Computed values

Formula, Case, Functional, Remark, Minimum Hf–O bond length [Å], Largest bonded Hf–O distance [Å], Surface–adsorbate Hf–I bond length [Å]
a-HfO2 (6.7 OH/nm²), "surface Hf atom (bonded to 6 O, and to I of the adsorbate; 3.2 Å below the adsorbate-free surface's top heavy atom) beside reacted SiI4 (split into I3Si (on O) and I (on Hf)), 0.84 nm⁻² coverage", r2SCAN+rVV10, "one small patch, and a learned potential made the glass; other products may be lower", 2.01, 2.42, 3.18